Calculated properties

When Bi$_{2}$HgO$_{4}$ in C2/m is calculated with r²SCAN+D4, the ΔH$_{f}$ is -1.1 eV atom⁻¹.